DFT results

amorphous InGaZnO4, O atom (bonded to 2 In and 1 Zn; 3.17 Å from the defect) at an O vacancy (charge 0; the missing O was bonded to 1 In, 1 Ga and 1 Zn; nearest metals Zn at 1.6 Å, Ga at 1.9 Å, In at 1.9 Å, Ga at 2.6 Å and Ga at 3.0 Å) | LAK on r2SCAN geometries (remark: such values missed their lab check; a learned potential made the glass) | NQCC C_Q for ¹⁷O 5.31 MHz
amorphous phase of In-Ga-Zn-O with 4:1:1 cation stoichiometry, O atom (neighbours Zn at 1.91 Å (which has 4 O), In at 2.10 Å (6 O), In at 2.24 Å (5 O), In at 2.36 Å (6 O); 3.84 Å from the defect) at an O vacancy holding one H (charge -1; as H on metal; the missing O was bonded to 2 In and 2 Ga; nearest metals Ga at 1.8 Å, Ga at 2.2 Å, In at 2.3 Å, In at 2.3 Å and Ga at 3.4 Å) | LAK on r2SCAN geometries (remark: such values missed their lab check; a learned potential made the glass; the structure isn't a minimum in HSE06; it may ionize in a larger cell; metals trap two of the electrons, and in HSE06 such forms are almost never as stable as charge +1) | NQCC C_Q for ¹⁷O -4.29 MHz | electric-field-gradient (EFG) asymmetry η 0.53
amorphous phase of In-Ga-Zn-O with 2:1:1 cation stoichiometry, O atom (bonded to 1 In and 2 Ga at 1.86 to 2.12 Å), no defects, quench #2 | HSE06 on r2SCAN geometries (remark: such values missed their lab check; a learned potential made the glass) | NQCC C_Q for ¹⁷O 5.95 MHz
amorphous In-Ga-Zn oxide (In:Ga:Zn = 2:1:3), O atom (bonded to 2 In, 1 Ga and 1 Zn; to 1 In, 1 Ga and 1 Zn without the defect; 2.69 Å from the defect) at an O vacancy (charge +2; the missing O was bonded to 2 In, 1 Ga and 1 Zn; nearest metals In at 2.2 Å, Ga at 2.3 Å, In at 2.3 Å, Zn at 2.9 Å and Zn at 3.4 Å) | r2SCAN meta-GGA (remark: such values missed their lab check; a learned potential made the glass; includes a lasting rearrangement of the glass) | NQCC C_Q for ¹⁷O 1.47 MHz | electric-field-gradient (EFG) asymmetry η 0.66